Simulation summary

At the r2SCAN with HSE06 band edges level, Ni<sub>Al</sub> in cubic AlAs (remark: such peaks were too low in GaN; this method missed its lab check on levels) shows a peak photon energy emitted if electron capture by the 0 charge state is radiative of 1.01 eV.

According to r2SCAN with HSE06 band edges, Sn<sub>Al</sub> in wurtzite AlN (remark: such peaks were too low in GaN; this method missed its lab check on levels) has an E<sub>em</sub> (radiative h⁺ capture, initial charge -1) of 3.32 eV.

According to r2SCAN with HSE06 band edges, Ni<sub>i</sub> in zincblende ZnSe (remark: a lower state may be missing; such peaks were too low in GaN) has an E<sub>em</sub> (radiative h⁺ capture, initial charge 0) of 1.06 eV.

At the r2SCAN with HSE06 band edges level, Pt<sub>i</sub> in monoclinic ZrO<sub>2</sub> (remark: a lower state may be missing; an unsure finite-size correction; such peaks were too low in GaN) shows a peak photon energy emitted if electron capture by the +3 charge state is radiative of 3.70 eV.

According to r2SCAN with HSE06 band edges + a polaron self-interaction correction, Ga<sub>Sn</sub> in cassiterite (SnO<sub>2</sub>) (remark: such peaks were too low in GaN; this method missed its lab check on levels) has a peak photon energy emitted if electron capture by the 0 charge state is radiative of 0.92 eV.

At the r2SCAN with HSE06 band edges level, Pd<sub>i</sub> in A-type La<sub>2</sub>O<sub>3</sub> (remark: a lower state may be missing; such peaks were too low in GaN) shows an E<sub>em</sub> (radiative h⁺ capture, initial charge 0) of 1.09 eV.

At the r2SCAN with HSE06 band edges level, F<sub>i</sub> in Si<sub>2</sub>ON<sub>2</sub> (space group Cmc2<sub>1</sub>, #36) (remark: a lower state may be missing; such peaks were too low in GaN) shows a peak photon energy emitted if electron capture by the 0 charge state is radiative of 3.21 eV.

According to r2SCAN with HSE06 band edges, Ru<sub>i</sub> in cubic BAs (space group F-43m, #216) (remark: a lower state may be missing; such peaks were too low in GaN) has a peak photon energy emitted if electron capture by the +1 charge state is radiative of 1.06 eV.

At the r2SCAN with HSE06 band edges level, As<sub>O</sub> in YAG (Y<sub>3</sub>Al<sub>5</sub>O<sub>12</sub>) (remark: such peaks were too low in GaN; this method missed its lab check on levels) shows an E<sub>em</sub> (radiative h⁺ capture, initial charge -1) of 3.02 eV.

At the r2SCAN with HSE06 band edges level, As on O's site in alpha-Al2O3 (space group R-3c) (remark: such peaks were too low in GaN; this method missed its lab check on levels) shows an E<sub>em</sub> (radiative h⁺ capture, initial charge -1) of 3.66 eV.

According to r2SCAN with HSE06 band edges, Ga<sub>C</sub> in cubic diamond (C) (remark: such peaks were too low in GaN; this method missed its lab check on levels) has a peak photon energy emitted if electron capture by the 0 charge state is radiative of 3.82 eV.

At the r2SCAN with HSE06 band edges level, As<sub>Si</sub> in alpha-quartz SiO<sub>2</sub> (space group P3<sub>2</sub>21, #154) (remark: a charge may not be stable; such peaks were too low in GaN; this method missed its lab check on levels) shows an E<sub>em</sub> (radiative h⁺ capture, initial charge 0) of 1.75 eV.

At the r2SCAN with HSE06 band edges level, C<sub>Mg</sub> in MgAl<sub>2</sub>O<sub>4</sub> spinel (remark: such peaks were too low in GaN) shows an E<sub>em</sub> (radiative h⁺ capture, initial charge 0) of 2.02 eV.

At the r2SCAN with HSE06 band edges level, Cl<sub>i</sub> in alpha-Ga<sub>2</sub>O<sub>3</sub> (remark: a lower state may be missing; the guest may have taken a host atom's site; such peaks were too low in GaN) shows an E<sub>em</sub> (radiative h⁺ capture, initial charge -1) of 1.48 eV.

According to r2SCAN with HSE06 band edges, Ag<sub>C</sub> in 4H-SiC (on the 2b site with 4 Si neighbours at a mean 1.88 Å) (remark: a lower state may be missing; such peaks were too low in GaN) has an E<sub>em</sub> (radiative h⁺ capture, initial charge +1) of 1.51 eV.

At the r2SCAN with HSE06 band edges level, Pd<sub>Ge</sub> in alpha-Ge (remark: an unsure finite-size correction; such peaks were too low in GaN; this method missed its lab check on levels) shows an E<sub>em</sub> (radiative h⁺ capture, initial charge -1) of 0.35 eV.

At the r2SCAN+rVV10 with HSE06 band edges level, Hf<sub>Ge</sub> in alpha-GeSe (space group Pnma, #62) (remark: such peaks were too low in GaN) shows an E<sub>em</sub> (radiative h⁺ capture, initial charge +1) of 0.60 eV.

At the r2SCAN with HSE06 band edges + a polaron self-interaction correction level, Y<sub>Sc</sub> in ScAl<sub>7</sub>N<sub>8</sub> (space group Cm, #8) (an ordered alloy) (remark: such peaks were too low in GaN) shows a peak photon energy emitted if electron capture by the +1 charge state is radiative of 3.88 eV.

According to r2SCAN with HSE06 band edges, Ag on In's site in ZnInGaO4 (space group R3m) (remark: such peaks were too low in GaN) has a peak photon energy emitted if electron capture by the +1 charge state is radiative of 1.13 eV.

According to r2SCAN with HSE06 band edges + a polaron self-interaction correction, Mg<sub>i</sub> in HfZrO<sub>4</sub> (space group Cmmm, #65) (remark: a lower state may be missing; such peaks were too low in GaN) has an E<sub>em</sub> (radiative h⁺ capture, initial charge +1) of 3.83 eV.

At the r2SCAN with HSE06 band edges + a polaron self-interaction correction level, Y<sub>Hf</sub> in m-HfO<sub>2</sub> (remark: a charge may not be stable; such peaks were too low in GaN; this method missed its lab check on levels) shows a peak photon energy emitted if electron capture by the 0 charge state is radiative of 3.89 eV.

At the r2SCAN with HSE06 band edges level, Co<sub>i</sub> in zincblende BP (remark: a lower state may be missing; such peaks were too low in GaN) shows a peak photon energy emitted if electron capture by the +1 charge state is radiative of 0.91 eV.

At the r2SCAN with HSE06 band edges level, C on Al's site in YAl3N4 (space group Cm) (an ordered alloy, on the 2a site with 4 N neighbours at a mean 1.96 Å) (remark: such peaks were too low in GaN; this method missed its lab check on levels) shows an E<sub>em</sub> (radiative h⁺ capture, initial charge -1) of 1.36 eV.

At the r2SCAN with HSE06 band edges level, interstitial Cu in Pb2ZrTiO6 (space group R3m) (remark: a lower state may be missing; such peaks were too low in GaN) shows a peak photon energy emitted if electron capture by the +2 charge state is radiative of 0.95 eV.